Calculated properties

[HSE] PbHgCu₂S₂Te₂ (Fmm2): electronic density of states near the Fermi level (within about 0.2 eV) = 0.126 states/eV per atom
[GGA-PBEsol] Al₃RhNi₂ (P3m1): V/N = 13.0 Å3/atom
[GGA-PBEsol] NpAsS (P4/nmm), +0.5% isotropic strain within the (001) plane: V/N = 19.2 Å3/atom
[r²SCAN50] AlNaS₂ (R3m), cell parameters taken from AgAlS₂: theoretical electronic band gap = 6.00 eV
[r²SCAN] YCrPd6 (P4/mmm) (remark: not the ground state): magnetization M = 0.41 μB per atom
[r²SCAN] ReWSeS₃, nanosheet, -1% uniaxial strain along the shortest lattice vector: electronic density of states near the Fermi level (within about 0.2 eV) = 0.466 states/eV per atom, energy relative to the unstrained structure = 0.817 meV per atom, uniaxial membrane stress (negative in compression) = -0.889 N/m
[PET-MAD-S 1.6+D3(BJ) (machine-learned potential)] AlB₄N₅ (I-4m2): bulk modulus = 320 GPa
[GGA-PBEsol] BiGdLaO₂ (P4/mmm): crystal density = 8.291 g/cm^3, average nearest-neighbor distance ⟨dNN⟩ = 2.544 Å, a = 3.947 Å, lattice parameter c = 13.81 Å, average distance from the Gd site to its 4 nearest neighbors = 2.262 Å
[HSE] Cu₂ZnSiTe₃S (Pc): theoretical min. direct gap = 1.244 eV, median of the energy distribution of optical transitions = 4.988 eV
[r²SCAN] AlRuKH₆ (P312): me* = 0.88 m₀
[LDA] GaYN₂ (P3m1): orientationally averaged effective hole mass (harmonic average) = 2.056 m₀
[HSE] Co₂ZrAs₂ (P-3m1) (remark: doubtful: it includes the strain energy of another functional's geometry): formation enthalpy = -0.40 eV atom⁻¹